ordered BaIrSn0.5Si0.5 (space group P4mm, tetragonal), Sn-site Bi, 1 out of 4 by r2SCAN meta-GGA (remark: doubtful: it includes the strain energy of another functional's geometry) => substitution energy 0.21 eV
BaSnO3 (space group Imma), Ga substituting for Sn, 1 in 6 by r2SCAN meta-GGA (remark: doubtful) => substitution energy 1.82 eV
Ca9O2Sn3 (space group P-3m1, trigonal), Ca-site Mg (14-fold site), 1 out of 18 by DFT-LDA (remark: doubtful: it includes the strain energy of another functional's geometry) => substitution energy 1.21 eV
ordered TaSe1.5Te0.5 (space group P-6m2, hexagonal), Se-site Cl (site 3 of 3), 1 out of 18 by PET-MAD-S 1.6 (machine-learned potential) (remark: doubtful: it includes the strain energy of another functional's geometry) => substitution energy -0.75 eV
ordered Ga0.4Al0.6P (space group I-4m2, tetragonal), P-site S (site 1 of 3), 1 out of 25 by HSE06 hybrid DFT (remark: doubtful: it includes the strain energy of another functional's geometry) => substitution energy 0.68 eV
δ′-niobium(III) nitride, Nb-site Pd, 1 out of 18 by PET-OMat-S (machine-learned potential) => substitution energy 3.62 eV
W3Si5C8 (space group Pm), N substituting for C (site 6 of 8), 1 in 16 by HSE06 hybrid DFT (remark: doubtful: the cells may differ in a second way, such as a distortion that only some of them made, so their differences needn't come from the stated change) => substitution energy -1.23 eV
ordered In0.75Al0.25As (space group I-42m, tetragonal), As-site Te, 1 out of 16 by SevenNet-l3i5 (machine-learned potential) => substitution energy 0.21 eV
La3PbC (space group R-3m), Al substituting for Pb, 1 in 7 by r2SCAN+SOC (remark: doubtful: it includes the strain energy of another functional's geometry) => substitution energy 1.34 eV
Cu2HgS2Se2Si (space group Fmm2, orthorhombic), Si-site In, 1 out of 4 by optB86b-vdW (remark: doubtful: it includes the strain energy of another functional's geometry) => substitution energy 0.50 eV
Pt3Pd5 (space group R-3m), Au substituting for Pd (site 3 of 3), 1 in 20 by HSE06 hybrid DFT (remark: doubtful: it includes the strain energy of another functional's geometry) => substitution energy 0.06 eV
ScZrTe (space group P4/nmm), Hf substituting for Sc, 1 in 8 by r2SCAN meta-GGA => substitution energy 1.15 eV
VNiP (space group P-62m), As substituting for P (3-fold site), 1 in 9 by DFT (PBEsol) => substitution energy 1.24 eV
Ca2AlO4 (space group I4/mmm), Si substituting for Al, 1 in 5 by r2SCAN+SOC => substitution energy -1.91 eV
InNTi2 MAX phase, N-site B, 1 out of 8 by HSE06 hybrid DFT => substitution energy 1.89 eV
β-zinc(II) oxalate, Zn-site Cd, 1 out of 4 by DFT-LDA (remark: doubtful: it includes the strain energy of another functional's geometry) => substitution energy 0.95 eV
MnFe2Ga3 (space group Cmmm), Zn substituting for Fe, 1 in 12 by DFT (PBEsol) => substitution energy 0.42 eV
Sr4Bi2Sb (space group I-42d), Ga substituting for Sb, 1 in 4 by HSE06 hybrid DFT => substitution energy 0.91 eV
AgS2SeY4 (space group P2/m, monoclinic), S-site Br (site 2 of 2), 1 out of 8 by SevenNet-0 (machine-learned potential) => substitution energy 2.08 eV
Ag2In (space group P-6m2, hexagonal), In-site Al (site 1 of 3), 1 out of 16 by DFT (PBEsol) => substitution energy -0.10 eV
Ga3PAsSb (space group P21), Sn substituting for Sb, 1 in 8 by r2SCAN meta-GGA (remark: doubtful) => substitution energy 0.86 eV
OZr2 (space group P-3m1, trigonal), O-site C, 1 out of 9 by rMS-RPBEl (remark: doubtful: it includes the strain energy of another functional's geometry) => substitution energy 2.79 eV
NiPd2Sn4 (space group R-3m, rhombohedral), Sn-site Sb (7-fold site), 1 out of 16 by r2SCAN meta-GGA => substitution energy 0.17 eV
Al2Cu4TiZn (space group P4/mmm, tetragonal), Zn-site Au, 1 out of 4 by r2SCAN+SOC => substitution energy 0.16 eV
tetradymite-type Bi2SeTe2, Bi-site Si, 1 out of 14 by r2SCAN+D3(BJ) => substitution energy 1.54 eV
Cu6Pt (space group R-3m, rhombohedral), Pt-site Ag, 1 out of 4 by DFT (PBEsol) => substitution energy 0.83 eV
AuCl6Cs2Cu (space group I4/mmm, tetragonal), Cl-site O (next to 1 Au), 1 out of 18 by r2SCAN+D3(BJ) => substitution energy 1.40 eV
Mo3TaW (space group I4mm, tetragonal), W-site Nb, 1 out of 5 by PET-OMAD-S (machine-learned potential) => substitution energy -0.31 eV
Al2Ru (space group I4/mmm, tetragonal), Al-site Ti, 1 out of 18 by HSE06 hybrid DFT => substitution energy 0.99 eV
HgO (space group P3221), Ti substituting for Hg, 1 in 12 by MACE-MPA-0 (machine-learned potential) (remark: doubtful: it includes the strain energy of another functional's geometry) => substitution energy -6.33 eV
ilmenite-type zinc metagermanate (space group R-3, rhombohedral), Ge-site P, 1 out of 8 by HSE06 hybrid DFT (remark: doubtful: it includes the strain energy of another functional's geometry) => substitution energy 1.61 eV
TaW3S2Se6 (space group P3m1), Bi substituting for S (site 2 of 2), 1 in 6 by MACE-MPA-0 (machine-learned potential) (remark: doubtful: it includes the strain energy of another functional's geometry) => substitution energy 2.67 eV